Simulation summary

Calculations on Sr2LuAsO6 (C2/m) with MACE-MPA-0 (machine-learned potential) (remark: without LO-TO splitting) yield a highest optical phonon frequency at Γ of 748 cm-1.

With MACE-MPA-0 (machine-learned potential), we obtain for BaLaNS (Pca2_1) (remark: without LO-TO splitting) a highest optical phonon frequency at Γ of 460 cm-1.

With MACE-MPA-0 (machine-learned potential), we obtain for BaBi2S6 (P-31m) (remark: without LO-TO splitting) a highest optical phonon frequency at Γ of 259 cm-1.

Calculations on Sc3Sb2Se (Immm) with HSE06 (remark: without LO-TO splitting) yield a highest optical phonon frequency at Γ of 250 cm-1.

Calculations on SrMg2P2O8 (R-3) with MACE-MPA-0 (machine-learned potential) (remark: without LO-TO splitting) yield a highest optical phonon frequency at Γ of 1098 cm-1.

Calculations on MoCo7 (P-6m2) with HSE06 (remark: doubtful: the run may have ended in a false, metastable or unconverged electronic or spin state; without LO-TO splitting) yield a highest optical phonon frequency at Γ of 346 cm-1.

Calculations on SrPbCo4C4 (I422) with MACE-MPA-0 (machine-learned potential) (remark: without LO-TO splitting) yield a highest optical phonon frequency at Γ of 905 cm-1.

With PBEsol, we obtain for LaAu4Ga3 (P4/mmm) (remark: without LO-TO splitting) a highest optical phonon frequency at Γ of 229 cm-1.